{"compound": "In4Al2B2Sb5As3", "space_group": "Imm2", "method": "DFT (LDA)", "remark": "doubtful: it includes the strain energy of another functional's geometry", "ΔH_mix relative to In2AlBAs4 (Amm2) and In2AlBSb4 (Amm2) [meV atom⁻¹]": 57.09}
{"compound": "(110)-oriented VW3Cr4 surface", "space_group": "P4/mmm", "system": "film 8.4 angstroms in thickness", "method": "DFT (r2SCAN)", "electronic density of states near the Fermi level (within about 0.2 eV) [states/eV per atom]": 0.847}
{"compound": "D019 WIr3", "system": "cadmium on the tungsten site (CdW), 1 out of 6", "method": "DFT (r2SCAN)", "lattice constant a [Å]": 5.514, "c [Å]": 4.425, "mean dopant–neighbour distance over the 12 closest atoms [Å]": 2.793, "relative change in volume per atom [%]": 0.862}
{"compound": "wolframite-type scandium tantalate", "system": "niobium on the tantalum site (NbTa), 1 out of 4", "method": "DFT (LDA)", "remark": "doubtful: it includes the strain energy of another functional's geometry", "substitution energy E_sub [eV]": 0.76}
{"compound": "lithium hexafluorogermanate", "space_group": "P4_2/mnm", "system": "platinum on the lithium site (PtLi), 1 out of 8", "method": "DD-RSH-CAM", "calculated largest gap near E_F [eV]": 6.345, "calculated E_LUMO − E_HOMO [eV]": 6.345, "net μ_spin per cell [Bohr magnetons]": 1, "largest on-site spin moment [Bohr magnetons]": 0.801}
{"compound": "Ba2AuP", "space_group": "R3m", "method": "DD-RSH-CAM", "calculated largest gap near E_F [eV]": 1.446, "calculated E_LUMO − E_HOMO [eV]": 1.446}
{"compound": "Hg2Zn3Te5", "space_group": "Cm", "system": "(010) surface, 8.8 Å film", "method": "DFT-PBEsol", "CBM depth below vacuum [eV]": 3.85}
{"compound": "V8Ru", "space_group": "I4/mmm", "system": "chromium on the vanadium site (Cr_{V}) (next to 2 Ru and 6 V), 1 out of 24", "method": "PET-OMat-S (machine-learned potential)", "substitution energy E_sub [eV]": 0.14}